Simulation summary

| compound | system | functional | remark | ΔE<sub>B</sub>(Sc 2p) relative to the same site in the perfect lattice [eV] | Sc 2p core-level binding energy shift relative to the average over Sc sites in the perfect crystal [eV] |
|---|---|---|---|---|---|
| bixbyite Sc<sub>2</sub>O<sub>3</sub> | aluminum–vacancy defect pair (Al<sub>Sc</sub>–V<sub>O</sub>), charge +2, on the Sc site with 6 O at 2.08 to 2.16 Å, atom: Sc with 5 O at 1.97 to 2.10 Å, 2.3 Å from the defect | HSE06 ΔSCF on r2SCAN geometries | such values missed their lab check, which had only other elements | 0.44 | 0.53 |